Simulation summary

At the PBEsol level, LaPd2P [Cmmm] shows an energy of formation of -1.03 eV/atom.

According to r2SCAN+rVV10, MgCu2ZnO4 [Pmm2] (remark: doubtful: it includes the strain energy of another functional's geometry) has an energy of formation of -1.25 eV/atom.

At the PET-OMAD-S (machine-learned potential) level, Pd5AuSn3 [P6_3/mcm] shows an energy of formation of -0.49 eV/atom.

At the HSE06 level, Pb3SnS4 [C2/c] shows an energy of formation of -0.49 eV/atom.

According to HSE06, RbGaAsH [P6_3mc] has an energy of formation of -0.45 eV/atom.

According to r2SCAN, NaAu3HfTe4 [P-43m] has an energy of formation of -0.52 eV/atom.

At the rMS-RPBEl level, CoNiAgCu [Pmm2] (remark: doubtful: it includes the strain energy of another functional's geometry) shows an energy of formation of 0.24 eV/atom.

According to PBEsol, Sc2FeZn4Ge2 [I4/mmm] has an energy of formation of -0.33 eV/atom.

At the HSE06 level, CaAgPb2 [P4/nmm] shows an energy of formation of -0.28 eV/atom.

At the SevenNet-0 (machine-learned potential) level, a 2D sheet of Bi2Sb2STe5 shows an energy of formation of -0.23 eV/atom.

At the SCAN level, TaW2 [Fd-3m] (remark: doubtful: it includes the strain energy of another functional's geometry) shows an energy of formation of 0.10 eV/atom.

At the AM05 level, Mn4CoAl5 [P4/mmm] (remark: doubtful: it includes the strain energy of another functional's geometry) shows an energy of formation of -0.29 eV/atom.

According to r2SCAN, LiScHf2O6 [R3] has an energy of formation of -3.63 eV/atom.

At the PBEsol level, Hf3V2C2N3 [R3m] shows an energy of formation of -1.25 eV/atom.

At the PBEsol level, Sr2Ca2Sb2Se [I4/mmm] shows an energy of formation of -1.23 eV/atom.

At the MS0 level, Mn2Zr2CGe2 [I4/mmm] (remark: doubtful: it includes the strain energy of another functional's geometry) shows an energy of formation of -0.53 eV/atom.

At the AM05 level, InGaAl8As4Sb6 [Pm] (remark: doubtful: it includes the strain energy of another functional's geometry) shows an energy of formation of -0.19 eV/atom.

According to MS-B86bl, MoCo7 [P-6m2] (remark: doubtful) has an energy of formation of 0.07 eV/atom.

According to PBEsol, La3Zn4Si2 [P-62m] has an energy of formation of -0.48 eV/atom.

At the OFR2 level, Mg7Sn [P-6m2] shows an energy of formation of -0.04 eV/atom.

According to PBEsol, CaTiN2 [P3m1] has an energy of formation of -1.27 eV/atom.

According to r2SCAN, Zr3Ti5Si8 [Pm] has an energy of formation of -0.84 eV/atom.

According to LDA, AgCo5Al6 [Cmmm] (remark: doubtful: it includes the strain energy of another functional's geometry) has an energy of formation of -0.51 eV/atom.

At the r2SCAN+rVV10 level, TiTaW3 [Fmm2] (remark: doubtful: it includes the strain energy of another functional's geometry) shows an energy of formation of -0.02 eV/atom.